First-principles data

Calculations on Cl substituting for Co at the coincidence interface of B20 CoSi(001) with Ru(0001) (0.96 nm² of interface per solute atom, supercell with 5:15 surface cells, rotation angle 11.6°, in-plane strains in Ru of 2.5% and -1.4%) with RPBE (remark: not checked against measurements; an idealized interface, with no sites tried inside the Ru; the interface was relaxed in a higher electronic state) yield a segregation energy at the most stable site, relative to a substitutional site in bulk CoSi (negative = favorable segregation) of -2.67 eV.